Calculated properties

## monoclinic Ag2S3Te (Cc), start: HSE06
G₀W₀@HSE06 results
smallest direct quasiparticle gap from G0W0 on top of HSE06: 2.15 eV
minimum direct gap minus fundamental gap (G0W0 on HSE06): 0.00 eV

## tetragonal Ag2BeGeS4 (I-4), start: HSE06
G₀W₀@HSE06 results
smallest direct quasiparticle gap from G0W0 on top of HSE06: 3.07 eV
minimum direct gap minus fundamental gap (G0W0 on HSE06): 0.00 eV

## cassiterite (O2Sn), start: HSE06
G₀W₀@HSE06 results
smallest direct quasiparticle gap from G0W0 on top of HSE06: 3.92 eV
minimum direct gap minus fundamental gap (G0W0 on HSE06): 0.00 eV
experiment: band gap 3.5 eV (approximate)

## tetragonal As4CdIn2Sn (I-42m), start: HSE06
G₀W₀@HSE06 results
smallest direct quasiparticle gap from G0W0 on top of HSE06: 0.60 eV
minimum direct gap minus fundamental gap (G0W0 on HSE06): 0.00 eV

## monoclinic GeSnTe2 (Pm), start: HSE06
G₀W₀@HSE06 results
smallest direct quasiparticle gap from G0W0 on top of HSE06: 0.33 eV
minimum direct gap minus fundamental gap (G0W0 on HSE06): 0.00 eV

## rhombohedral As4CdIn4S (R3m), start: HSE06
G₀W₀@HSE06 results
smallest direct quasiparticle gap from G0W0 on top of HSE06: 0.59 eV
minimum direct gap minus fundamental gap (G0W0 on HSE06): 0.00 eV

## rhombohedral As2STe2 (R-3m), start: HSE06
G₀W₀@HSE06 results
smallest direct quasiparticle gap from G0W0 on top of HSE06: 1.06 eV
minimum direct gap minus fundamental gap (G0W0 on HSE06): 0.08 eV

## rhombohedral Ga4InSb5 (R3m), start: HSE06
G₀W₀@HSE06 results
smallest direct quasiparticle gap from G0W0 on top of HSE06: 0.48 eV
minimum direct gap minus fundamental gap (G0W0 on HSE06): 0.00 eV